Computed values

We ran the study of adsorption in HSE06 (starting from r2SCAN's structures) on the (10-1) surface of Sr2TmTaO6 (P21/c) and found that its E_ads of OH (HSE06) is 0.83 eV.